compound & symmetry & case & method & remark & result \\
\hline
Cr$_8$Co & I4/mmm & - & PBEsol & - & volume per atom 11 A^3/atom \\
Mg$_2$HfTiN$_4$ & P1 & - & LDA & doubtful: it includes the strain energy of another functional's geometry & formation energy from the elements -2.0 eV per atom \\
In$_5$P$_2$N$_2$Sb & C2 & - & GAM & - & volume per atom 24 A^3/atom \\
Ag$_2$CdSnS$_2$Se$_2$ & Aem2 & - & LAK & doubtful: it includes the strain energy of another functional's geometry & formation energy from the elements -0.4 eV per atom \\
Ag$_2$In$_2$STe$_3$ & C2 & - & HSE06 & - & calculated minimum direct band gap 1.060 eV \\
La$_3$CoAlS$_7$ & P6$_3$ & ISPIN = 1 & r2SCAN & - & unit-cell parameter a 10.09 angstrom; c-axis length 6.095 angstrom; theoretical density 4.496 g/cm³; average nearest-neighbor distance ⟨d$_{NN}$⟩ 2.444 angstrom \\
W$_2$N$_3$Br$_3$ & Pm & - & r²SCAN+rVV10 & - & formation energy from the elements -0.3 eV per atom \\
CdGaPTe & R3m & - & PET-OMAD-S (machine-learned potential) & - & Voigt–Reuss–Hill shear modulus 22.89 GPa; isotropic Young's modulus in the Voigt–Reuss–Hill (VRH) scheme 60.14 GPa; elastic modulus C$_{11}$ 80.88 GPa; elastic modulus C$_{12}$ 32.32 GPa; elastic modulus C$_{13}$ 37.45 GPa; elastic modulus C$_{33}$ 116.6 GPa \\
BS & Fmm2 & on the lattice of BSe & r²SCAN+rVV10 & - & conduction-band effective mass 0.42 m₀ \\
PdTaF$_6$ & Fm$\bar{3}$m & pressurized to 2 GPa & PBEsol & - & calculated bandgap 0.0 eV \\
C6H8Cl6Cu2N4 & P-1 & -0.8% biaxial strain in the (001) plane & PBEsol+DMFT & not the ground state & largest local d moment surviving at long times in the paramagnet 0.050 μ_B; largest instantaneous d-shell magnetic moment 0.322 μ_B; effective mass enhancement 1.009 \\
ZrFeCoGa & F$\bar{4}$3m & - & r2SCAN & - & unit-cell parameter a 5.994 angstrom; theoretical density 8.504 g/cm³; average nearest-neighbor distance ⟨d$_{NN}$⟩ 2.595 angstrom \\